| crystal | space group | case | theory | remark | result |
|---|---|---|---|---|---|
| Cu_3 cluster on the clean IrO₂(110) surface | - | lowest-energy geometry found, no chemical reaction with the support | r²SCAN+rVV10 | this method missed its lab check; the thin slab distorts | energy per atom relative to the bulk metal 0.41 eV; binding energy per atom against free atoms (positive if bound) 3.73 eV |
| Nb3B4 | Immm | - | LAK | not checked against measurements | product ρλ of resistivity and mean free path (constant mean free path, along a) 8.85 ×10⁻¹⁶ Ω m²; product ρλ of resistivity and mean free path (constant mean free path, along b) 11.1 ×10⁻¹⁶ Ω m²; product ρλ of resistivity and mean free path (constant mean free path, along c) 12.7 ×10⁻¹⁶ Ω m²; product ρλ of resistivity and mean free path (constant mean free path, averaged over directions) 10.6 ×10⁻¹⁶ Ω m² |
| gas-phase protolysis ScCp2Cl + N2H4 → Sc(NH2NH)CpCl + CpH | - | - | ωB97M-V//ωB97X-D3(BJ) | this method missed its lab check on activation energies; the saddle lies below the separated products | activation enthalpy at 298 K (from separated reactants, singlet path) 49.7 kJ/mol |
| a-InGaO (In:Ga = 2:1) | - | In atom (bonded to 6 O; 3.14 Å from the defect) at interstitial H (charge +1; as a hydroxyl; nearest metals Ga at 2.5 Å, In at 2.7 Å, In at 2.8 Å, Ga at 3.1 Å and In at 3.1 Å) | r2SCAN | such values missed their lab check, which had only other elements; a learned potential made the glass; includes a lasting rearrangement of the glass | quadrupole coupling C_Q of ¹¹⁵In 316 MHz; field-gradient asymmetry η 0.15 |
| unmodified MgO (100) surface | - | ordered monolayer of the carboxylic acid C11H5F17O2 (R-COOH → RCOO* + H*, R = 1H,1H,2H,2H-perfluorodecyl, H* on a surface anion), areal density 3.79 nm⁻², 2-molecule supercell | rev-vdW-DF2 | this kind of calculation missed its lab check | monolayer thickness (from the uncoated surface's top atom to the molecules', not counting H) 15.5 Å |
| zinc telluride | F4̄3m | pure shear stress on the (111) plane in the [11̄0] direction | r2SCAN | - | stiffness of the softest long-wavelength acoustic wave (at 35% shear strain) 2.5 GPa |
| excess Ni atom dissolved in methylated organosilicate (SiCOH), one –CH3 per Si | - | in charge state +2, EF = (E_VBM + E_CBM)/2, averaged over the most favourable site per cell | HSE06 on r²SCAN geometries | not checked against measurements; the glass is a bond-switching model | solution energy (against a free Ni atom) 0.44 eV |
| Mo(110) with 0.5 ML O in threefold hollows, (2×1) | - | one impact of a neutral 25 eV Ar atom, incident along the normal, on a line that passes 0.97 Å from Mo 0.1 Å below the top and 1.70 Å from Mo at the top, slab at 0 K, at the moment of the greatest force on the projectile | r2SCAN | not checked against measurements; one trajectory, not a mean | potential energy (relative to the slab at rest and the projectile far away) 15.11 eV |
| a-InZnO (In:Zn = 1:1) | - | Zn atom (bonded to 5 O; 2.56 Å from the defect) at interstitial H (charge +1; as a hydroxyl; nearest metals Zn at 2.3 Å, Zn at 2.3 Å, Zn at 2.6 Å, In at 2.6 Å and In at 2.8 Å) | r2SCAN | not checked against measurements; a learned potential made the glass; without the cell's charged background, about 0.2 eV higher per unit of positive charge; with the core hole its sign may differ | initial-state Zn 1s binding-energy shift (relative to its element's mean in the defect-free film) -0.12 eV; initial-state Zn 1s binding-energy shift (relative to the same atom without the defect) -0.03 eV |
| HfO₂ (Pca2₁) doped with Ti at 12.5% of the cation sublattice | - | Hf₂₈Ti₄O₆₄ SQS (one configuration), (001) film strained biaxially by 0%, collective polarization reversal, anions crossing the cation planes, Pbcm-mediated | r2SCAN | not checked against measurements | switching barrier 152.8 meV per formula unit; energy of the reversed state relative to the start, with the dopants left in place 0.1 meV per formula unit; spontaneous polarization (half the charge switched along c) 72.8 μC/cm² |
| hexagonal lanthana | P3̄m1 | point defect Cr_{La}, net magnetization 3 μB (q = 0), 4 μB (q = -1) | r²SCAN + one-dimensional multiphonon theory with HSE06 coupling | the carrier changes its orbital on the way; one vibration describes it poorly; the host also self-traps holes; from an extrapolated curve; other routes probably dominate; such values missed their lab check badly, and real capture can be far faster | direct multiphonon capture cross-section at 300 K (hole capture at charge -1) 3.2e-17 cm² |
| additional rhodium atom in the amorphous W₂N matrix | - | relaxation started from the biggest holes in the network, averaged over sites | r2SCAN | not checked against measurements; a learned potential made the glass; the glass settled further at some sites; an estimate, as the glass settled further at some sites | solution energy (against bulk Rh) -0.07 eV |
| a single Mn adatom at an A step (with a square microfacet) of Re(0001) | - | - | PBEsol | the same calculation in r2SCAN+rVV10 missed its lab check on barriers; functionals disagree on its spin | hopping barrier on the upper terrace 0.032 eV; hopping barrier along the step's foot 0.591 eV; barrier for descending the step by a hop, from its upper edge 0.406 eV; Ehrlich-Schwoebel barrier by a hop (descent saddle less terrace saddle) 0.474 eV; barrier for descending the step by exchange, from its upper edge 0.585 eV; Ehrlich-Schwoebel barrier by exchange (descent saddle less terrace saddle) 0.653 eV |
| non-polar orthorhombic (Pbcn) HfO2 with Ba on 6.25% of the cation sites and Ta on 12.5% of the cation sites | - | stress-free, one quasi-random Hf26Ta4Ba2O64 cell | LDA | not checked against measurements | shortest edge of the pseudocubic cell 4.910 Å; middle edge of the pseudocubic cell 5.170 Å; longest edge of the pseudocubic cell 5.586 Å |
| an O vacancy with added 2 F near the interface of monoclinic HfO2(001) on amorphous SiO2 | - | 0.7 Å into the monoclinic HfO2 from interface 1 | HSE06 | one site in one model | net spin moment (charge state 0) 0.00 μB |
| O/Ag(111) with 1.2 O atoms nm⁻² adsorbed on the originally clean surface | - | 0.86 nm² supercell | RPBE//r²SCAN+rVV10 | r2SCAN+rVV10 missed its lab check on level shifts | work function 4.63 eV; change in work function from the unmodified surface 0.37 eV |
| low quartz (silica) | - | (Cuᵢ + Ge_{Si}) complex, charge +2, spin 1/2, about C1 symmetry, nucleus: Cu with 4 O at 1.88 to 2.24 Å, part of the defect and with the most spin | HSE06 | - | net spin on the atom (in its Voronoi cell) 0.782 electrons; net s spin on the atom (in its PAW sphere) 0.024 electrons; net p spin on the atom (in its PAW sphere) -0.001 electrons; net d spin on the atom (in its PAW sphere) 0.761 electrons |
| ordered Hf₀.₅Zr₀.₅O₂ | Pc | (Ti_{Hf} + Al_{Zr}) complex, polar orthorhombic phase, Hf and Zr in alternate (001) planes, charge -1, atom: Al with 6 O at 1.91 to 2.10 Å, part of the defect | HSE06 ΔSCF on r²SCAN geometries | such values missed their lab check, which had only other elements | core-level Al 2p binding-energy shift (relative to Al on Hf's site at charge -1) -0.08 eV |
| an O vacancy near the interface of SiO2 on Si0.75Ge0.25(001) strained to Si | - | 5.7 Å into the amorphous SiO2 from interface 1, total charge 0, reaction: Si-Si + a free H atom → Si• + H-Si, or a bridge of H | LC-ωPBE | one path at one site in one model; may include a change elsewhere in the stack; not checked against measurements | energy of the initial state relative to the neutral site alone and a free H atom 0.03 eV; energy of the transition state relative to the neutral site alone and a free H atom 0.08 eV; energy of the final state relative to the neutral site alone and a free H atom -2.18 eV |
| amorphous 4:2:3 indium-gallium-zinc oxide | - | In atom (neighbours O at 2.07, 2.12 and 2.20 Å; H at 1.91 Å; nearest metal Zn at 2.66 Å; 1.9 Å from the defect) with the most spin in its sphere at an O vacancy holding one H (charge 0; as H on metal; the missing O was bonded to 2 In and 1 Zn; nearest metals Zn at 1.9 Å, In at 1.9 Å, In at 2.9 Å, In at 2.9 Å and Ga at 3.2 Å) | r2SCAN | a learned potential made the glass; this form is never the stable one in HSE06 | net s spin on the atom (in its PAW sphere) 0.088 electrons; net p spin on the atom (in its PAW sphere) 0.084 electrons; net d spin on the atom (in its PAW sphere) 0.010 electrons |
| wurtzite aluminum nitride | P6₃mc | (Y_{Al} + Ti_{Al}) complex, charge 0, spin 1/2, about Cs symmetry, nucleus: N with 2 Al at 1.84 Å, 1 Ti at 2.01 Å and 1 Y at 2.16 Å, 2.01 Å from the atom with the most spin | r²SCAN on HSE06 geometries | - | quadrupole coupling eQVzz/h of ¹⁴N -1.33 MHz; net spin on the atom (in its Voronoi cell) 0.043 electrons |
| O-adsorbed InP(110) (θ = 2.0 O/nm², initially adsorbate-free surface) | - | removal of one surface atom as In(g), 1.47 nm² supercell | RPBE//r²SCAN+rVV10 | not checked against measurements; a rebuilt layer, which a real surface needn't reach; an upper bound | removal energy (at the easiest site found, with any ligands taken from the surface) 4.33 eV |
| amorphous 2:1:3 indium-gallium-zinc oxide | - | Zn atom (bonded to 4 O; 2.40 Å from the defect) at an O vacancy (charge +2; the missing O was bonded to 2 Ga and 2 Zn; nearest metals Ga at 1.9 Å, Zn at 2.4 Å, Ga at 2.4 Å, Zn at 2.5 Å and Zn at 3.6 Å) | r2SCAN | not checked against measurements; a learned potential made the glass; includes a lasting rearrangement of the glass; without the cell's charged background, about 0.2 eV higher per unit of positive charge; with the core hole its sign may differ | initial-state Zn 1s binding-energy shift (relative to its element's mean in the defect-free film) -0.21 eV; initial-state Zn 1s binding-energy shift (relative to the same atom without the defect) 0.44 eV |
| Σ5 (210)[001] symmetric tilt GB in CsCl-type RuAl with Mn on Al sites | - | solute coverage of 2.51 nm⁻² | LDA + Landauer transport | the same calculation in r2SCAN missed its lab check on pure metals' clean boundaries; what a magnetic solute adds depends strongly on the functional; may not be converged | specific resistance of one spin channel alone (spin up) 3.78 fΩ m²; specific resistance of one spin channel alone (spin down) 3.78 fΩ m² |
| bilayer of GaSe-type GaInS2 (S-Ga-In-S from the bottom) on SnSe2 in AbC AbbA stacking | - | atomic planes listed from the bottom, A/B/C for anions, layers strained to share one in-plane unit cell | LDA | not checked against measurements | interlayer spacing between the facing atomic planes 2.868 Å; electrostatic potential step (vacuum above minus below) -294.9 mV; interlayer shear mode of rigid layers 18.0 cm-1; interlayer breathing mode of rigid layers 27.9 cm-1 |
| (101̄0) surface of LaCl₃ | - | reaction La(NH2)2* + Cl* + NH3(g) → La(NH2)3* + HCl(g) at a top La atom (originally bonded to 8 Cl), 1.96 nm² supercell | rev-vdW-DF2//r²SCAN+rVV10 | not checked against measurements; a state may be metastable | reaction energy of the ligand's uptake 1.71 eV |
| a-GaZnO (Ga:Zn = 1:5) | - | Zn atom (with a share of the trapped electrons; neighbours O at 1.94, 2.02 and 2.06 Å; nearest metal Zn at 2.38 Å; 2.4 Å from the defect) at interstitial H (charge -1; as a hydroxyl; nearest metals Zn at 2.3 Å, Zn at 2.3 Å, Zn at 2.4 Å, Zn at 2.4 Å and Zn at 2.5 Å) | r2SCAN | such values missed their lab check; a learned potential made the glass; it may ionize in a larger cell; metals trap two of the electrons, and in HSE06 such forms are almost never as stable as charge +1; includes a lasting rearrangement of the glass | quadrupole coupling C_Q of ⁶⁷Zn -15.7 MHz; field-gradient asymmetry η 0.77 |
| amorphous solid Al₃V | - | quenched from the melt, spins initialised parallel, no thermal vibrations, 1/ρ = 1/ρ↑ + 1/ρ↓ | PBEsol + Kubo-Greenwood | this method missed its lab check on glasses; spin mixing could raise it; a learned potential made the glass | residual resistivity 167 μΩ cm |
| amorphous In-Ga-Zn oxide (In:Ga:Zn = 1:4:1) | - | Ga atom (bonded to 5 O; 3.56 Å from the defect) at an O vacancy holding one H (charge +1; as H on metal; the missing O was bonded to 1 In and 2 Ga; nearest metals Ga at 2.1 Å, In at 2.5 Å, Ga at 2.6 Å, Ga at 3.2 Å and Ga at 3.4 Å) | r2SCAN | not checked against measurements; a learned potential made the glass; without the cell's charged background, about 0.2 eV higher per unit of positive charge; with the core hole its sign may differ | initial-state Ga 1s binding-energy shift (relative to its element's mean in the defect-free film) -0.38 eV; initial-state Ga 1s binding-energy shift (relative to the same atom without the defect) 0.07 eV |
| free-standing ZrO₂ slab (parent phase: polar orthorhombic Pca21, orientation: (101), cation layers: 8) | - | polar along c, peroxide formed by adding 1 O to each face of the 37 Å² cell | one-shot HSE06 on r²SCAN+rVV10 orbitals and geometries | not checked against measurements; it may have no barrier to the lower form; only metastable; the k-mesh can miss a band edge | ionisation energy (polarization's positive face) 4.80 eV; ionisation energy (polarization's negative face) 7.67 eV; electron affinity (polarization's positive face) 1.81 eV; electron affinity (polarization's negative face) 4.68 eV; theoretical band gap (counting any surface states) 2.99 eV |
| one Br atom on a free-standing trigonal-prismatic (1H) MoS₂ monolayer with one missing S in each face at the closest possible spacing | - | - | rev-vdW-DF2 on r²SCAN+rVV10 geometries | r2SCAN+rVV10 missed the one such barrier measured; bonds of the sheet break open; new bonds form within the sheet; partly strain, at r2SCAN+rVV10's lattice constant | energy relative to the free atom (at the transition state for passing through) 0.82 eV; energy relative to ½ Br2 (at the transition state for passing through) 2.06 eV; energy relative to an adatom on the pristine sheet (at the transition state for passing through) 1.65 eV |
| titanium carbide | Fm3̄m | iodine trapped by the carbon vacancy, I with 6 Ti and 12 C neighbors | r2SCAN | - | Bader charge of I -0.51 e; Bader volume of I 19.7 Å³ |